HSE06 ΔSCF on r2SCAN+rVV10 geometries run on bare monoclinic-phase HfO₂ (-111) substrate, C atom (bonded to 3 H and C) of intact adsorbed EtCOOH, surface coverage 0.76 nm⁻² (remark: its lab check passed, but had no case like this; at best metastable, as a reacted form is lower; a bond of the surface opens) finished: binding energy Eb of the carbon 1s level with respect to the vacuum level of the surface without adsorbates (calibrated to one measured line) = 289.84 eV
HSE06 ΔSCF on r2SCAN+rVV10 geometries run on α-cristobalite SiO₂(101) with 4.9 Q³ silanols/nm², C atom (in C4H11HfO2; bonded to 2 H, O and C; one of 2 alike) of the adsorbed product of the step O-Hf(OEt)3* → O-HfH(OEt)2* + MeCH=O (earlier: Hf(OEt)4 monomer binds at O-H and loses OEt as EtOH), surface coverage 0.61 nm⁻² (remark: its lab check passed, but had no case like this; the product may have lower forms) finished: binding energy Eb of the carbon 1s level with respect to the vacuum level of the surface without adsorbates (calibrated to one measured line) = 291.93 eV